Calculated properties

With the Boltzmann equation for a metal (on r2SCAN's electron-phonon coupling, with PBEsol's spin-orbit correction), we obtain for monoclinic TiTaMo (C2/m) an electronic mean free path ℓ at T = 300 K from r²SCAN, with any spin–orbit coupling correction included of 4.0 nm, a ρph(300 K) of 34.76 μΩ-cm, a ρ(300 K) for 8 nm × 8 nm wire (r2SCAN, SOC-corrected where applicable) of 50.4 μΩ-cm, an electron transport relaxation time τtr at 300 K (Drude model, r2SCAN, incl. any SOC correction) of 9.3 fs, a ρ_max/ρ_min over directions (r2SCAN, SOC-corrected where applicable) of 1.61 and a phonon-limited resistivity at 300 K along the most conductive direction (r2SCAN, with any spin-orbit correction) of 26.63 μΩ-cm.
Measurements on Fe3Pt (Cu3Au type, Pm-3m) find a saturation moment per atom of 2.24 μB (0 K, ordered state). Calculations on Fe3Pt (Fm-3m) with DFT-r2SCAN yield a magnetic moment per atom of 2.35 μB per atom.
Calculations on chalcopyrite BeSiAs2 (I-42d) with r2SCAN+rVV10 yield an E_f of -0.30 eV atom⁻¹.
With r2SCAN+U, we obtain for zircon-type ScVO4 (I41/amd) a shear modulus of 47 GPa and an elastic modulus (E) of 129 GPa.